Calculated properties

Cr3 W1, (110) slab, ≈8 Å thick, Cr → Mo substitution at the outermost Cr sites by HSE12 => mean density of states in a window of roughly ±0.2 eV centred on EF 0.535 states/eV per atom
In1 Pd2 Zr1 in P4/mmm, (110) surface plane, 7.2 Å thick film by LDA => mean density of states in a window of roughly ±0.2 eV centred on EF 0.779 states/eV per atom
Ba2 Bi3 O2 Sr4 in I4/mmm, (101) surface plane, 9.9 Å thick film by WC => mean density of states in a window of roughly ±0.2 eV centred on EF 0.699 states/eV per atom
Pd8GaGe2 in Immm, (001) surface, 11.6 Å film by r²SCAN => mean density of states in a window of roughly ±0.2 eV centred on EF 0.407 states/eV per atom
hafnium mononitride (HfN) in P6_3/mmc, (10-10) surface plane, 8.1 Å thick film by rev-vdW-DF2 => mean density of states in a window of roughly ±0.2 eV centred on EF 0.350 states/eV per atom
Ga2 Ni2 Sr1 in Fddd, (001) surface plane, 9.4 Å thick film by optPBE-vdW => mean density of states in a window of roughly ±0.2 eV centred on EF 0.670 states/eV per atom
Ag1 Pd1 S4 V2 in P-3m1 by r2SCAN+rVV10 => mean density of states in a window of roughly ±0.2 eV centred on EF 0.399 states/eV per atom
Eu1 Ni1 Si2 in Cmcm, (001) surface plane, 6.0 Å thick film by HSE (remark: not the ground state) => mean density of states in a window of roughly ±0.2 eV centred on EF 0.422 states/eV per atom, spin polarization near the Fermi level -15.44 %, largest atomic spin magnetic moment 6.946 μB